DFT results

[r2SCAN] a-In–Ga–Zn–O with cation ratio In:Ga:Zn = 2:1:2, O atom (bonded to 2 In and 2 Ga; 2.83 Å from the defect) at an O vacancy holding two H (charge 0; as two H on metals; the missing O was bonded to 1 In, 1 Ga and 2 Zn; nearest metals Zn at 2.0 Å, Zn at 2.0 Å, Ga at 2.5 Å, In at 2.8 Å and Zn at 3.1 Å) (remark: not checked against measurements; a learned potential made the glass; includes a lasting rearrangement of the glass; with the core hole its sign may differ): initial-state O 1s binding-energy shift (relative to its element's mean in the defect-free film) = 0.29 eV, initial-state O 1s binding-energy shift (relative to the same atom without the defect) = 0.20 eV
[HSE06 on r2SCAN+rVV10 geometries] Ca/Si co-doped zinc-blende AlN (25% Ca and 25% Si, as fractions of cation sites), stress-free, one quasi-random Al24Ca12Si12N48 cell (remark: this method missed its lab check): calculated band gap (counting any defect levels) = 2.90 eV
[RPBE+D4] interstitial N at the coincidence interface of C54 TiSi2(001) with two sheets of graphene, one solute atom per 0.59 nm², matched at 1:4 surface cells, rotated by 0.1°, graphene strained by -2.8% and -3.4%, with a the shortest axis and c the longest (remark: not checked against measurements; an idealized interface, with no sites tried inside the graphene): segregation energy from an interstitial site in bulk TiSi2 (negative if bound) (most stable site) = -1.93 eV
[rev-vdW-DF2] Rh(acac)(cod) adsorbed on Rh(111) precovered with 5.1 H per nm², 1.57 nm² cell, acac: acetylacetonate, cod: 1,5-cyclooctadiene: net Bader charge on the adsorbate = -0.32 e, work function change on adsorption = -1.28 eV, highest harmonic wavenumber of the adsorbate = 3032 cm-1
[r2SCAN] alpha-quartz silica in P3221, trigonal, C_O–F_i pair, charge +1, C1 symmetry: bond length F-C (at the defect) = 1.280 Å, net spin moment = 0 μB
[ωB97X-D3(BJ)] the transition state of the gas-phase protolysis In(CH3)3 + HCl → In(CH3)2Cl + CH4, singlet path: magnitude of the imaginary frequency = 740 cm-1, total Hirshfeld charge on the first reactant's atoms = 0.08 e
[LAK + Landauer transport] Σ55 (756)[11-2] symmetric tilt grain boundary in fcc Al (remark: the same calculation in r2SCAN missed its lab check): specific resistance = 0.332 fΩ m², mean electron reflection probability = 31.2 %, Landauer conductance per area = 0.9409 ×10¹⁵ S/m²
[B3LYP-D4/C-PCM] TS2 (aqueous Ge–Si cleavage by HF2⁻, Ge(SiH3)(OH)2-SiH3 cluster model of SiGe), 3 further explicit waters, etchant at 1 mol/L, associative path; at this point: Ge-Si breaks: Ge-Si distance (bond to the leaving group) = 3.543 Å, magnitude of the imaginary frequency = 68 cm-1
[RPBE//rev-vdW-DF2] Si(CH3)3(OC(CF3)(CHC(CF3)(O))) adsorbed on Ru(0001) (remark: the same calculation in rev-vdW-DF2 missed its lab check): adsorption energy (negative if bound) = 0.20 eV, formation energy (against CH4(g), SiH4(g), H2O(g), HF(g) and H2(g)) = 12.30 eV
[r2SCAN+rVV10] rutile phase of TiO2, (001) film clamped to the lattice of RuO2, space group P42/mnm (remark: not checked against measurements): share of O in the valence band edge = 1, share of Ti in the conduction band edge = 0.97
[HSE06] cubic scandium oxide, P_i center, with the pure elements as reservoirs (remark: a lower state may be missing; not checked against measurements): formation energy with Fermi level in mid gap = 3.16 eV, most stable charge with Fermi level in mid gap = 3 e, formation energy with Fermi level at valence band top (charge +3) = -5.41 eV, formation energy with Fermi level at valence band top (charge +1) = 1.73 eV, formation energy with Fermi level at valence band top (charge -1) = 9.60 eV
[ωB97M-V//ωB97X-D3(BJ)] gas-phase dissociative electron attachment e⁻ + PH2(NEt2) → PH2 + NEt2⁻ (remark: not checked against measurements): thermochemical threshold energy at 0 K = 2.11 eV
[B3LYP-D4/C-PCM] HF-aided reaction of liquid water with SiH(SiH3)2-F (a cluster model of silicon after a halogen etch) that breaks the Si-F bond, 3 further explicit waters, etchant at 1 mol/L, direct path with no adduct (remark: this method missed its lab check): Gibbs energy rise at 25 °C (between the two points that set ωB97M-V's barrier) = 71.7 kJ/mol
[LAK on r2SCAN geometries] amorphous InGaZnO4, Zn atom (neighbours O at 1.89, 1.95 and 1.99 Å; nearest metal Zn at 2.89 Å; 2.05 Å from the defect) at an O vacancy holding one H (charge 0; as H on metal; the missing O was bonded to 1 In, 1 Ga and 1 Zn; nearest metals In at 1.9 Å, Zn at 2.0 Å, Ga at 2.3 Å, In at 2.8 Å and In at 3.5 Å) (remark: a learned potential made the glass; it may ionize in a larger cell; this form is never the stable one in HSE06): net s spin on the atom (in its PAW sphere) = 0.033 electrons, net p spin on the atom (in its PAW sphere) = 0.031 electrons, net d spin on the atom (in its PAW sphere) = 0.013 electrons
[ωB97M-V/SMD//B3LYP-D4 with 12 explicit outer waters] formation of [In(HPO4)(H2O)5]⁺ and H2O from [In(H2O)6]³⁺ and HPO4²⁻ in aqueous solution, ligand, in any protonation state: phosphate (remark: this method missed its lab check; the method's mean absolute error on like measurements is 1.8 log units): log10 of the binding constant at 25 °C = 6.9, standard Gibbs energy of reaction at 25 °C = -39.3 kJ/mol
[RPBE ΔSCF on r2SCAN+rVV10 geometries] bare cubic TaN(100), distorted, surface Ta atom (bonded to 5 N, and to O of the adsorbate; 0.6 Å below the adsorbate-free surface's top heavy atom; one of 2 alike) beside reacted HCOOH (split into CHO2 (on Ta) and H (on N)), coverage 0.65 per nm² (remark: its lab check passed, but had no case like this; the thin slab distorts; the surface is metastable, as it has a lower form; the slab is probably too thin, so it may be 0.4 eV off; other products may be lower): core-level Ta 4f7/2 binding-energy shift (relative to the substrate's own line) = 0.00 eV